* bare Mo(110) versus amorphous Si3N4 with 4.3 F and 4.3 NH per nm², initial uptake of MoCl5 after the inhibitor aniline (100 Pa; a layer with a one-molecule gap in each cell wherever it stays), p$_{precursor}$ = 10 Pa: transition-state theory on rev-vdW-DF2//r²SCAN+rVV10 (no better than guessing on published processes) (remark: this method missed its lab check on sticking probabilities; first steps on ideal surfaces, not a film's selectivity; one patch of a glass that a learned potential made; the limits are for a further step that takes 1 s or no time; the slab has a lower form; this approach missed its lab check on selectivity; uptake on Mo(110) may be too high) lower limit of log10 of the uptake rate on Mo(110) over that on fluorinated Si3N4 (250 °C) 1.5, lower limit of log10 of the uptake rate on Mo(110) over that on fluorinated Si3N4 (400 °C) 2.2, lower limit of log10 of the uptake rate on Mo(110) over that on fluorinated Si3N4 (550 °C) 2.5, upper limit of log10 of the uptake rate on Mo(110) over that on fluorinated Si3N4 (250 °C) 4.8, upper limit of log10 of the uptake rate on Mo(110) over that on fluorinated Si3N4 (400 °C) 4.7, upper limit of log10 of the uptake rate on Mo(110) over that on fluorinated Si3N4 (550 °C) 4.6